{"compound": "bismuth antimonide", "space_group": "No. 194", "method": "HSE06", "computed VBM–CBM gap [eV]": 0.00}
{"compound": "Sc₂Ge₂S₅", "system": "2D sheet", "method": "HSE06", "computed VBM–CBM gap [eV]": 1.45}
{"compound": "GeSn₂N₄", "space_group": "No. 6", "method": "HSE06@PBE", "computed VBM–CBM gap [eV]": 1.42}
{"compound": "lithium metaniobate", "space_group": "No. 160", "method": "PBE0@PBE", "computed VBM–CBM gap [eV]": 5.37, "measured": "LiNbO3 (R3c): band gap = 4.0 eV (approximate value)"}